Calculations on the point defect Au_Cu in TaCo4Cu intermetallic (F-43m) (on 1 of 4 sublattice sites) with PBEsol+DMFT yield a largest lasting moment of a d shell in the paramagnet of 0.457 μB and a largest instantaneous moment of a d shell of 1.502 μB.